Calculated properties

Q: What does PBEsol give for K₂RbTlCd₂Si₂S₈ (#16) (remark: doubtful: the cell and its end members may not have kept one structure)?
A: The enthalpy of mixing ΔH_mix from the I222 end members KTlCdSiS₄ and KRbCdSiS₄ is 1.458 meV per atom.